Calculated properties

Task: estimate the DFT (r2SCAN) result for tetragonal Nb1 O4 Ti1 (I4̄m2, No. 119).
Answer: magnetization M 0.13 μB per atom

Q: What does DFT (PBE) give for a (010)-oriented orthorhombic zinc monoarsenide surface (3.7 Å film)?
A: The ionisation energy is 4.74 eV.

Task: estimate the DFT (PBE) result for monoclinic Ga1 Sb3 Se1 Te5 (Pm, No. 6).
Answer: volume 32.2 Å³ per atom

Q: What does DFT (PBEsol) give for monoclinic ordered Hf₀.₅Zr₀.₅O₂ (Pc, No. 7)?
A: The shortest interatomic distance d_min is 2.034 Å.

Task: estimate the DFT-LDA result for cadmium on the indium site (Cd_{In}) (site 1 of 4) in rhombohedral ordered InAs₀.₇₅Sb₀.₂₅ (R3m, No. 160) (6.25% Cd) (remark: doubtful: the moment doesn't fit the electron count, so bands are partly filled on this k-mesh).
Answer: total magnetization of the cell 0.616 μB and max. atomic spin moment m_s 0.141 μB

Q: What does PBE0@PBE give for a (101̄0)-oriented rhombohedral Li4 P2 Sr1 surface (R3̄m, No. 166) (6.1 Å film)?
A: The calculated minimum direct band gap is 1.346 eV.

Q: What does GW (G0W0 from PBE) give for triclinic Ge1 N4 O2 Si2 Zr1 (P1, No. 1)?
A: The calculated band gap is 5.31 eV.

Q: What does DFT (PBE) give for Hg substituting for Cu in stannite CuZn2GaSe4 (I-42m) (1 in 4) (remark: doubtful: it includes the strain energy of another functional's geometry)?
A: The ΔE_sub is 1.26 eV.